Calculated properties

- Ag3F5 (C2/m): r²SCAN ΔH_f -1.27 eV per atom
- rutile (titanium dioxide), magnesium–hydrogen defect pair (Mg(Ti)–H(i)): HSE (remark: sensitive to the host's soft mode; shallow levels aren't counted) lowest stable q -1 e
- Mg3TeO6 (R-3), Mg vacancy: r2SCAN with HSE06 band edges unpaired electron number in the q = -1 state 1, unpaired electron number in the q = -2 state 0.00
- Zr4CO(001) (P2/m), outermost layer O, subsurface Zr and, on the other side, outermost layer Zr, subsurface Zr and C: r²SCAN averaged surface energy E_surf 1.56 J m-2, mean surface stress (f_xx + f_yy)/2 (tension positive) 0.2 N/m